DFT results

## titanium tetrachloride (TiCl4) (P2/c)
GW (G0W0@PBE) results
calculated minimum vertical band gap: 4.789 eV

## zinc telluride (ZnTe) (P6222)
PBE+D3 results
remark: doubtful: the result may have an error that comes from the set-up or the analysis
lowest zone-centre optic mode frequency (negative when imaginary): 74.77 cm-1

## tetragonal strontium titanate, +1.5% uniaxial strain along [001]
PET-OMat-S (machine-learned potential) results
E_strain: 1.962 meV/atom
uniaxial stress σ (positive in tension): 3.391 GPa

## KScTi2O6 (Amm2)
TPSS results
remark: doubtful
electron band mass: 2.03 m0